First-principles data

ωB97M-V//ωB97X-D3(BJ) run on gaseous AlMe2(AsH3)⁻, singlet, anion of: (arsine)dimethylaluminium finished: electronic energy of the triplet relative to the singlet = 0.42 eV
r2SCAN-D4//ωB97X-D3(BJ) run on gaseous Ir(CO)⁻, singlet, anion of: carbonyliridium finished: electronic energy of the triplet relative to the singlet = 0.50 eV
PBE0-D3(BJ)//ωB97X-D3(BJ) run on gaseous Pd(OH)⁻, singlet, anion of: hydroxopalladium finished: electronic energy of the triplet relative to the singlet = 0.37 eV
B2GP-PLYP-D3(BJ)//ωB97X-D3(BJ) run on gaseous HfClBr2⁻, singlet, anion of: dibromochlorohafnium finished: electronic energy of the triplet relative to the singlet = 0.48 eV
r2SCAN-D4//ωB97X-D3(BJ) run on gaseous W(CO)(NO)⁻, singlet, anion of: carbonyl(nitrosyl)tungsten finished: electronic energy of the triplet relative to the singlet = 0.35 eV
ωB97M-V//ωB97X-D3(BJ) run on gaseous Ti(OMe)3⁻, singlet, anion of: trimethoxotitanium (remark: more diffuse functions might bind the anion more) finished: electronic energy of the triplet relative to the singlet = 0.28 eV
B2GP-PLYP-D3(BJ)//ωB97X-D3(BJ) run on gaseous RhO2⁻, singlet, anion of: rhodium dioxide finished: electronic energy of the triplet relative to the singlet = 0.64 eV
B2GP-PLYP-D3(BJ)//ωB97X-D3(BJ) run on gaseous Ti(NMe2)(OH)2⁻, singlet, anion of: (dimethylamido)dihydroxotitanium (remark: a ground state's spin is unsure) finished: electronic energy of the triplet relative to the singlet = 0.19 eV